With PBEsol, we obtain for Au on Ir's site at the 1/2⟨110⟩ 60° dislocation in Ir (Fm-3m) (Burgers vector 1/2⟨110⟩, line along ⟨110⟩, glide plane (111), one defect per 8.1 Å of line) a distance from Au to its nearest atom (in the bulk) of 2.74 Å and a Löwdin charge of Au (in the bulk) of 0.54 e.